Formula & Symmetry & Case & Theory & Remark & Result \\
\hline
tungsten niobium oxide WNbO$_{4}$ & #187 & ε$_{biax}$ = -3% in the (0001) plane & PBE+D3(BJ) & - & calculated E$_{gap}$ 0.0 eV \\
barium zirconium titanium oxide Ba$_{2}$ZrTiO$_{6}$ & #38 & ε$_{biax}$ = +2% in the (001) plane & DFT-PBEsol & - & m$_{e}$* 1.59 m0 \\
tantalum molybdenum nitride Ta$_{2}$MoN$_{3}$ & #189 & - & DFT-PBE & - & magnetic moment per atom 0.1 Bohr magnetons per atom \\
Ge$_{4}$SnS$_{3}$Te$_{2}$ & #107 & - & DFT-PBE & - & formation energy per atom -0.1 eV per atom \\
AgCu2Ga & P4/mmm & - & MACE-MPA-0 (machine-learned potential) & doubtful: it relaxed to a cell whose proportions differ from the given one's by over 8% & cell volume per atom 14 Å³/atom \\
WSTe & - & atomically thin sheet, isotropic in-plane strain of +0.5% & DFT-PBEsol & - & calculated E$_{gap}$ 1.2 eV \\
PbGe & F-43m & - & DFT (LDA) & - & density of states within about 0.2 eV of the Fermi energy 0.116 states/eV per atom \\
tantalum niobium nitride TaNbN$_{2}$ & #38 & uniaxial [100] strain of +1% & DFT (r2SCAN) & - & cell parameter a 5.668 Å; b-axis lattice constant 2.956 Å; lattice parameter c 15.36 Å; mass per unit volume 11.69 g/cm3; mean nearest-neighbour distance 2.206 Å; shortest N nearest-neighbour distance 2.195 Å \\